Ge3C (space group C2/m) by PET-MAD-S 1.6 (machine-learned potential) (remark: without LO-TO splitting) => highest zone-center phonon 983 cm-1
HfSSe, nanosheet by DFT-PBEsol (remark: without LO-TO splitting) => highest zone-center phonon 309 cm-1
SbScSe2Te, nanosheet by DFT-PBEsol (remark: without LO-TO splitting) => highest zone-center phonon 255 cm-1
RuCoNiSi6 (space group #107) by MACE-MPA-0 (machine-learned potential) (remark: without LO-TO splitting) => highest zone-center phonon 360 cm-1
LiVO2 (space group R-3m) by PET-OMAD-S (machine-learned potential) (remark: without LO-TO splitting) => highest zone-center phonon 615 cm-1
MnBr2, nanosheet, +1% in-plane biaxial strain by DFT-PBEsol (remark: without LO-TO splitting) => highest zone-center phonon 234 cm-1
MoSe2, sheet by r²SCAN+rVV10 (remark: without LO-TO splitting) => highest zone-center phonon 355 cm-1
ordered Sn0.5Ge0.25Si0.25 (space group #115) by DFT-PBEsol (remark: without LO-TO splitting) => highest zone-center phonon 330 cm-1